PBEsol gives RuSi2 (#225) (in the unit cell of CoSi2) a DOS within ~0.2 eV of E_F of 0.588 states/eV per atom, a mean Fermi speed of 6.464 10⁵ m/s, an elastic stiffness coefficient c11 of 346.2 GPa, an elastic stiffness coefficient c12 of 385.1 GPa and an elastic stiffness coefficient c44 of -37.23 GPa. r2SCAN+rVV10 predicts that Pd6GeSi2 (#189) (+2% equibiaxial strain in (0001)) has a DOS within ~0.2 eV of E_F of 0.199 states/eV per atom. RPBE predicts that Au4C3 (#166) has a DOS within ~0.2 eV of E_F of 0.470 states/eV per atom. LDA gives Fe3Mn (#12) (uniaxially strained by +1.5% along [100]) a DOS within ~0.2 eV of E_F of 1.643 states/eV per atom, a mean Fermi speed of 2.938 10⁵ m/s, a total energy per atom referenced to zero strain of 3.809 meV/atom and a longitudinal stress in uniaxial tension (+) or compression (−) of 8.348 GPa. PBE gives zinc blende SnGe (remark: doubtful) a DOS within ~0.2 eV of E_F of 0.041 states/eV per atom. LDA gives GaFe (#221) a DOS within ~0.2 eV of E_F of 1.136 states/eV per atom, a mean Fermi speed of 2.940 10⁵ m/s, a spin polarization near the Fermi level of -67.48 % and a largest single-site spin moment (m_max) of 0.622 Bohr magnetons. PBEsol gives MoTa (#65) a DOS within ~0.2 eV of E_F of 0.671 states/eV per atom and a mean Fermi speed of 6.937 10⁵ m/s. optB86b-vdW predicts that TiSSe (C2/m) has a DOS within ~0.2 eV of E_F of 0.223 states/eV per atom. LDA predicts that BiVSe4 (P-6m2) has a DOS within ~0.2 eV of E_F of 0.696 states/eV per atom, a spin polarization near the Fermi level of -23.64 % and a largest single-site spin moment (m_max) of 0.707 Bohr magnetons. LAK gives TiWO4 (#65) a DOS within ~0.2 eV of E_F of 0.588 states/eV per atom. PBE gives Mo3Ru5 (Pmm2) (+3% biaxial strain in the (001) plane, other dimensions held) a DOS within ~0.2 eV of E_F of 1.128 states/eV per atom, a total energy per atom referenced to zero strain of 48.40 meV/atom and an average in-plane stress (σ_xx + σ_yy)/2 (tensile > 0) of 16.92 GPa. r²SCAN gives MnFeCo3Ni3 (R-3m) (+1.6% biaxial strain in the (0001) plane) a DOS within ~0.2 eV of E_F of 0.678 states/eV per atom, a spin polarization near the Fermi level of -60.16 % and a largest single-site spin moment (m_max) of 3.412 Bohr magnetons.